| Formula | Space group | Functional | Reflectance (450 nm) [%] | Reflectance (550 nm) [%] | Reflectance (633 nm) [%] | Reflectance (650 nm) [%] |
|---|---|---|---|---|---|---|
| tetragonal BCo2Ga2Y | P4/mmm | r2SCAN | 40 | 38 | 43 | 43 |
| Sc2Ir5GeB2 | P4/mbm | r2SCAN | 50 | 50 | 45 | 44 |
| monoclinic AlCa8Pd2 | C2/m | r2SCAN | 52 | 63 | 66 | 67 |
| monoclinic Ag3Mg9Sr | C2/m | r2SCAN | 74 | 77 | 77 | 77 |
| monoclinic Cu5Si | Cm | r2SCAN | 59 | 64 | 72 | 73 |
| tetragonal Co4MgZn8 | I4/mmm | r2SCAN | 52 | 52 | 55 | 56 |
| rhombohedral Ag2Au9Ba | R-3m | r2SCAN | 47 | 57 | 63 | 63 |
| Ca3Pd4P4 | Pmmm | r2SCAN | 36 | 35 | 41 | 43 |